Calculated properties

Crystal & Space group & Theory & Calculated energy band gap [eV] & measured \\
\hline
AlCuLi$_{4}$Se$_{4}$ & P2$_{1}$, monoclinic & HSE06 & 3.37 & - \\
palmierite-type tristrontium phosphate & - & HSE06 & 7.54 & - \\
LiCoFe4O8 & Cm & r2SCAN+U & 0.99 & - \\
BiKLi$_{2}$ & Fm$\bar{3}$m, cubic & HSE06 & 1.20 & - \\
Br$_{2}$I$_{2}$Nb & C2/m, monoclinic & HSE06 & 0.58 & - \\
SrMgF4 & Cmc21 & HSE06 & 9.21 & - \\
Ag$_{2}$AlInSe$_{4}$ & Pc, monoclinic & r2SCAN+rVV10 & 1.11 & - \\
Cl$_{6}$Cs$_{2}$CuIn & Fm$\bar{3}$m, cubic & HSE06 & 1.23 & - \\
ordered K$_{0.5}$Na$_{0.5}$Cl & I4$_{1}$/amd, tetragonal & HSE06 & 6.45 & - \\
Ca$_{3}$Cl$_{3}$KSi & Pm$\bar{3}$m, cubic & HSEsol & 0.88 & - \\
KPSSe$_{2}$ & Immm, orthorhombic & r2SCAN+rVV10 & 1.27 & - \\
CdN$_{3}$O$_{6}$Tl & R3, rhombohedral & HSE06 & 3.86 & - \\
Br$_{5}$LuSc$_{2}$Te$_{2}$ & P$\bar{1}$, triclinic & HSE06 & 1.16 & - \\
HMo$_{2}$ & P$\bar{3}$m1, trigonal & r²SCAN & 0.00 & - \\
Cs2CdGeI6 & Pm & HSE06 & 1.06 & - \\
CrSi2 & I4/mmm & HSE06 & 0.00 & CrSi2 (C40, P6222): band gap = 0.35 eV (single crystal) \\
LuPd2Zn & Fm-3m & PBE & 0.00 & - \\
Na2PdCl6 & Fm-3m & HSE06 & 2.03 & - \\
B$_{2}$Os$_{3}$Th & P6/mmm, hexagonal & r²SCAN & 0.00 & B2Os3Th (orthorhombic): band gap = 0 eV (a metal, no gap) \\
As$_{2}$Cu$_{4}$P$_{6}$Si & C2/c, monoclinic & HSE06 & 1.74 & - \\
Li2Al2SeSCl4 & P2/c & HSE06 & 5.37 & - \\
CoIrMnSi & P4/nmm, tetragonal & r²SCAN & 0.00 & - \\
Ni$_{2}$SiY$_{2}$ & Immm, orthorhombic & r²SCAN & 0.00 & - \\
ZrSeS & P3m1 & r2SCAN+rVV10 & 0.91 & ZrSeS (P-3m1): band gap = 1.46 eV (single crystal, n-type, approximate) \\
Pt$_{2}$Rb$_{3}$S$_{10}$Sc$_{3}$ & C2/m, monoclinic & HSE06 & 2.23 & - \\
Rb4Hf5O12 & P-3m1 & HSEsol & 5.19 & - \\
HNa$_{2}$SbSr & P4/mmm, tetragonal & HSE06 & 0.84 & - \\
Cm$_{2}$SeF$_{4}$ & R$\bar{3}$m, rhombohedral & r²SCAN & 3.03 & - \\
AlSe$_{2}$Tl & I$\bar{4}$m2, tetragonal & HSEsol & 1.73 & - \\
CsCl-type rubidium iodide & Pm$\bar{3}$m, cubic & HSE06 & 4.56 & RbI (rocksalt, Fm-3m): band gap = 6.1 eV \\
AgAs$_{3}$Zn$_{4}$ & R$\bar{3}$m, rhombohedral & PBE & 0.00 & - \\
Bi$_{3}$Br$_{2}$CuTe$_{4}$ & P31m, trigonal & HSE06 & 1.43 & - \\